scalar-relativistic CCSD(T) predicts that an isolated pair of neutral Ne and Tc atoms (lowest electronic state found, head-on collision, by centre-of-mass energy) (remark: not checked against measurements) has a distance of closest approach r_0 at E = 1 eV of 2.129 Å, a distance of closest approach r_0 at E = 3 eV of 1.792 Å, a distance of closest approach r_0 at E = 10 eV of 1.471 Å, a distance of closest approach r_0 at E = 30 eV of 1.205 Å, a distance of closest approach r_0 at E = 100 eV of 0.910 Å and a distance of closest approach r_0 at E = 300 eV of 0.680 Å. scalar-relativistic Hartree-Fock gives the isolated neutral Sc–Nb diatomic system (lowest-lying state found, central collision (b = 0), energy in the centre-of-mass frame) (remark: not checked against measurements) a distance of closest approach r_0 at E = 3 eV of 1.973 Å, a distance of closest approach r_0 at E = 10 eV of 1.606 Å, a distance of closest approach r_0 at E = 30 eV of 1.337 Å, a distance of closest approach r_0 at E = 100 eV of 1.051 Å, a distance of closest approach r_0 at E = 300 eV of 0.811 Å and a distance of closest approach r_0 at E = 1000 eV of 0.574 Å. scalar-relativistic r2SCAN gives the isolated neutral O–Hf diatomic system (lowest-lying state found, central collision (b = 0), energy in the centre-of-mass frame) (remark: not checked against measurements; lacks spin-orbit coupling, which matters here) a distance of closest approach r_0 at E = 1 eV of 1.300 Å, a distance of closest approach r_0 at E = 3 eV of 1.271 Å, a distance of closest approach r_0 at E = 10 eV of 1.192 Å, a distance of closest approach r_0 at E = 30 eV of 1.057 Å and a distance of closest approach r_0 at E = 100 eV of 0.859 Å. scalar-relativistic r2SCAN predicts that the isolated neutral Se–I diatomic system (lowest-lying state found, central collision (b = 0), energy in the centre-of-mass frame) (remark: not checked against measurements) has a distance of closest approach r_0 at E = 1000 eV of 0.677 Å and a distance of closest approach r_0 at E = 3000 eV of 0.4761 Å.